Computed values

formula; case; theory; remark; binding energy (positive if bound) relative to 3 separate atoms of interstitial H 5.1 Å into the GaN (Fermi level at mid-gap of GaN) [eV]
Ga vacancy with added 3 H near the interface of Al2O3 on GaN(0001); 0.8 Å inside GaN from interface 1, Al2O3/GaN on the (0001) Ga face; HSE; "one site in one model; the defect moves or rebonds away from this site; includes a wider rearrangement of the stack; not checked against measurements"; 9.21